Simulation summary

Formula  Space group  System  Functional  Energy of formation [eV]
orthorhombic Y3AlN  Cmcm  point defect V_Y^× (15-fold site), 30-atom supercell, elemental reference states  r2SCAN  2.81
triclinic SnGe7SeTe7  P1  point defect V_Ge^× (site 4 of 7), 32-atom supercell, elemental reference states  PET-OMAD-S (machine-learned potential)  0.16